{"compound": "MgLa2O4", "space_group": "Imma", "method": "DFT (PBEsol)", "energy of formation [eV per atom]": -3.09}
{"compound": "Mg3Sc4Hf", "space_group": "P4/mmm", "method": "r2SCAN+rVV10+SOC", "energy of formation [eV per atom]": -0.03}
{"compound": "orthorhombic Cs2ZnI3Cl", "space_group": "Immm, no. 71", "method": "DFT (r2SCAN)", "energy of formation [eV per atom]": -1.51}
{"compound": "orthorhombic CsRb2KH4", "space_group": "Cmmm, no. 65", "method": "DFT (PBEsol)", "energy of formation [eV per atom]": -0.19}
{"compound": "GaBiS2", "space_group": "P2/c", "method": "optB88-vdW", "remark": "doubtful: it includes the strain energy of another functional's geometry", "energy of formation [eV per atom]": -0.55}
{"compound": "orthorhombic Zr2SSeTe2", "space_group": "Imm2, no. 44", "method": "MACE-MPA-0 (machine-learned potential)", "energy of formation [eV per atom]": -1.01}
{"compound": "tetragonal TiTaV2Ge2", "space_group": "P4mm, no. 99", "method": "DFT-LDA", "energy of formation [eV per atom]": -0.53}
{"compound": "tetragonal Cu2InBSe4", "space_group": "I-4, no. 82", "method": "PET-MAD-S 1.6 (machine-learned potential)", "energy of formation [eV per atom]": -0.36}